Simulation summary

r²SCAN+SOC run on (0 1 0) PtNiSi2 surface (No. 26), 11.6 Å slab (remark: doubtful: it includes the strain energy of another functional's geometry) finished: surface formation energy = 2.23 J/m²
PBE+rVV10L run on (0 0 1) bcc Fe surface, 15.6 Å slab (remark: doubtful: it includes the strain energy of another functional's geometry) finished: surface formation energy = 2.96 J/m²; vs experiment: Fe (Im-3m): mean surface energy 2.1 J/m² (generally measured just below the melting point)